Computed values

r2SCAN gives an In atom (neighbours O at 2.04, 2.05, 2.05 and 2.16 Å; nearest metal Zn at 3.21 Å; 2.32 Å from the defect) at an O vacancy (charge +2; the missing O was bonded to 3 In and 1 Ga; nearest metals Ga at 2.1 Å, In at 2.3 Å, In at 2.6 Å, In at 2.6 Å and Ga at 3.3 Å) in a-InGaZnO4 at a low density of 5.53 g/cm³ (remark: not checked against measurements; a learned potential made the glass; includes a lasting rearrangement of the glass; without the cell's charged background, about 0.2 eV higher per unit of positive charge; with the core hole its sign may differ) an In 1s BE shift (initial state only) vs. mean In BE of the defect-free film of 0.65 eV and an initial-state ΔBE(In 1s) vs. the same atom without the defect of 0.79 eV.